Task: estimate the r2SCAN result for the (121) surface of Hf3Cu4Ga4 in Immm, no. 71.
Answer: surface energy σ 1.69 J m⁻²

Task: estimate the r2SCAN result for He_i in Cu8Ge3 in C2/m, no. 12.
Answer: volume change on inserting one He atom 39.7 Å^3 and total magnetic moment of the cell with one extra He atom relative to the pristine cell 0.00 Bohr magnetons